Calculated properties

Compound & Symmetry & System & Functional & Remark & Result \\
\hline
Ti3AlC(001)/monoclinic HfO2(001)/Ti3AlC(001) & - & Ti atom (bonded to 2 C at 2.12 to 2.17 Å, 1 O at 2.13 Å and 2 Al at 2.78 to 2.92 Å; bonded to the added C; in the electrode's outer plane) at interstitial C (0.5 Å outside the electrode's outer plane) in a stack & r2SCAN ΔSCF & atoms' shifts narrowly missed their lab check; one small model of the interface; the stack's own moments are left out & Ti 2p chemical shift relative to the same atom in the absence of the defect 0.04 eV \\
vacancy-compensated Ba-doped Hf0.5Zr0.5O2 (monoclinic, P21/c) with 6.25% Ba on cation sites and 3.12% vacancies on O sites & - & coherent with the (111) plane of the polar phase at 0% biaxial strain, in its own most stable orientation, one SQS supercell (Hf15Zr15Ba2O62) & HSE06 on r2SCAN+rVV10 geometries & not checked against measurements & relative energy (polar Pca2_1 film = 0) 34.8 meV per formula unit \\
single cobalt adatom at the B-type step edge, with its triangular microfacet, on iridium (111) & - & - & transition-state theory on RPBE with r2SCAN+rVV10's prefactor & the same calculation in r2SCAN+rVV10 missed its lab check on barriers; the prefactor is assumed, and may be tenfold off & exchange-mediated step-descent rate per path, 25 °C 0.46 s⁻¹; exchange-mediated step-descent rate per path, 100 °C 160 s⁻¹; exchange-mediated step-descent rate per path, 250 °C 130000 s⁻¹; exchange-mediated step-descent rate per path, 400 °C 5.3e+06 s⁻¹ \\
slab of Si(110) whose top-layer atoms are each capped with one H & - & etch step (*Si)Si(OH)3 + H2O(g) → *SiH + Si(OH)4(g) (H2O breaking the last Si-Si back bond; once the site has reacted with 2 H2O), 1.25 nm² supercell & HSE06-D3(BJ)//r2SCAN+rVV10 with a CCSD(T) cluster correction & not checked against measurements; may include the relief of strain in an etched pit & E(separated products) − E(separated reactants) -2.45 eV; reaction energy from separated reactants to adsorbed products -2.86 eV; energy required to desorb the volatile reaction product 0.40 eV \\
wurtzite ZnO & P63mc & Rh on Zn's site, charge +1, spin 1, about C3v symmetry, nucleus: O with 3 Zn at 2.01 Å and 1 Rh at 2.07 Å, 2.07 Å from the atom with the most spin & HSE & - & oxygen-17 hyperfine interaction tensor eigenvalue closest to zero -1.73 MHz; intermediate-magnitude principal value of the ¹⁷O hyperfine tensor -1.73 MHz; ¹⁷O principal hyperfine coupling constant (largest in magnitude) 2.61 MHz; core-polarisation term of the isotropic ¹⁷O HFCC -0.51 MHz \\
product complex for the gas-phase protonolysis reaction Al(CH3)2Cl + HBr → Al(CH3)2Br + HCl & - & calculated as a singlet & PBE0-D3(BJ)//ωB97X-D3(BJ) & not checked against measurements & ΔH(298 K) relative to separated reactants -30.6 kJ/mol \\
F-covered monoclinic ZrO2(-111), 18.0 F atoms/nm² & - & ligand transfer F* + AlCl(CH3)2 → CH3* + AlFCl(CH3), which hands CH3 to a top Zr atom (originally bonded to 5 F and 3 O; already with 2 CH3 in place of as many F), surface unit cell of 1.33 nm² & rev-vdW-DF2//r2SCAN+rVV10 & not checked against measurements; a surface atom is also pulled from its site; the starting surface has a lower form; the surface is metastable, as it has a lower form & E_rxn, isolated reactants to isolated products 0.98 eV; reaction energy from the separated reactants to the adsorbed products, before desorption -0.89 eV; energy of the desorbed gaseous product relative to its adsorbed state 1.87 eV \\
a-Si3N4 surface at coverages of 4.3 nm⁻² for NH2 and 4.3 nm⁻² for NH & - & etch step (*N)2(*NH)SiF + HCl(g) → (*N)2SiClF···*NH2 (HCl adding across the Si-N back bond (to *NH)), at the Si initially bonded to F (1.61 Å) and three N (1.70, 1.78 and 1.82 Å), 1.16 nm² cell & rev-vdW-DF2//r2SCAN+rVV10 & r2SCAN+rVV10 missed its lab check on barriers; a barrierless path may exist; a higher saddle may lie on the way; a proton is already shared or passed in the adsorbed state; its edge-sharing tetrahedra may be unusually reactive; one patch of a glass that a learned potential made; one site of one small amorphous model; other bonds change too; the surface is metastable, as it has a lower form & intrinsic activation barrier (referenced to the adsorbed reactants) 1.29 eV \\
gas-phase insertion Ni(tmeda)Cl2 + SiF2 → Ni(SiClF2)(tmeda)Cl & - & tmeda: tetramethylethylenediamine & PBE0-D3(BJ)//ωB97X-D3(BJ) & the same calculation in ωB97M-V missed its lab check on activation energies; spin-contaminated & ΔH‡ (298 K, singlet path, vs. separated reactants) 13.1 kJ/mol \\
GaN(0001), with NH2 on three in four of the top Ga atoms and NH3 on the rest, after replacing 2.9 NH2 per nm² by Cl & - & reaction NH2(surface) + 1/2 Cl2(g) → Cl(surface) + 1/2 N2(g) + H2(g), 1.05 nm² cell & r2SCAN+rVV10 & not checked against measurements; the polar slab has an unscreened field & mean ΔE_rxn from zero up to this coverage -1.12 eV \\
ZnTe & - & As atom occupying a Te lattice site, -1 charge state, 1 × 10²⁰ defects per cm³, at 300 K within the relaxation time approximation, excluding scattering by free carriers & HSE06 (partly with r2SCAN force constants) + T-matrix and Boltzmann transport & the same calculation in r2SCAN missed its lab check on dopants that give free carriers; the defect's scattering is probably a little low & frequency below which phonons carry 50% of the heat 0.94 THz; phonon MFP at 50% thermal conductivity accumulation 450 nm \\
near-interfacial V_O in a stack of nitrided SiO2 on the polar basal planes of 4H-SiC & - & nitrided SiO2/4H-SiC(000-1) interface 2 (C face), 5.4 Å into the a-SiO2, site coordinated by 2 Si & r²SCAN & one site in one model; the carrier is trapped on other atoms nearby; its rebonding leaves an atom further out short of a bond; the same calculation in HSE06 missed its lab check & defect level (+1/0) above EV of 4H-SiC 1.17 eV \\